Computed values

Crystal  Case  Functional  Remark  Result
amorphous GaZnO_x (Ga/Zn = 1/5)  Zn atom (bonded to 4 O; 3.48 Å from the defect) at an O vacancy holding two H (charge 0; as two H on metals; the missing O was bonded to 1 Ga and 3 Zn; nearest metals Ga at 1.6 Å, Zn at 2.1 Å, Zn at 2.2 Å, Zn at 3.0 Å and Zn at 3.5 Å)  r2SCAN meta-GGA  such values missed their lab check; a learned potential made the glass; includes a lasting rearrangement of the glass  quadrupole coupling C_Q of ⁶⁷Zn -14.7 MHz; field-gradient asymmetry η 0.62
amorphous In-Ga-Zn-O (In:Ga:Zn = 1:3:6)  Zn atom (bonded to 4 O; 3.47 Å from the defect) at an O vacancy holding one H (charge -1; as H on metal; the missing O was bonded to 2 Ga and 2 Zn; nearest metals Zn at 1.8 Å, Zn at 2.2 Å, Ga at 2.7 Å, Ga at 3.1 Å and Ga at 3.4 Å)  r2SCAN meta-GGA  such values missed their lab check; a learned potential made the glass; it may ionize in a larger cell; metals trap two of the electrons, and in HSE06 such forms are almost never as stable as charge +1  quadrupole coupling C_Q of ⁶⁷Zn -19.3 MHz; field-gradient asymmetry η 0.46
amorphous Ga-Zn oxide (Ga:Zn = 1:2)  Zn atom (neighbours O at 1.90, 1.95 and 2.02 Å; H at 1.66 Å; nearest metal Zn at 2.81 Å; 1.66 Å from the defect) at an O vacancy holding one H (charge +1; as H on metal; the missing O was bonded to 4 Zn; nearest metals Zn at 1.7 Å, Zn at 2.0 Å, Zn at 2.2 Å, Zn at 2.7 Å and Zn at 3.2 Å)  HSE06 on r2SCAN geometries  such values missed their lab check; a learned potential made the glass  quadrupole coupling C_Q of ⁶⁷Zn 19.9 MHz; field-gradient asymmetry η 0.56
amorphous GaZnO_x (Ga/Zn = 1/1)  Zn atom (bonded to 4 O at 1.95 to 2.01 Å) (the lower in coupling of 2 such), quenched structure 4, no defects  LAK on r2SCAN geometries  such values missed their lab check; a learned potential made the glass; the sign means little, as η is near 1  quadrupole coupling C_Q of ⁶⁷Zn -13.4 MHz